Simulation summary

[r²SCAN] monoclinic AlAu2Sr2 [C2/c, No. 15]: interband ε2 (3 eV) = 4.3, interband ε2 (5 eV) = 4.6